Calculated properties

Q: What does rev-vdW-DF2 give for a neutral F vacancy (next to 1 Sn) in tetragonal BaF₄Sn (24-atom cell)?
A: The theoretical largest energy gap near the Fermi level is 2.987 eV and the theoretical highest occupied to lowest unoccupied eigenvalue gap is 0.000 eV.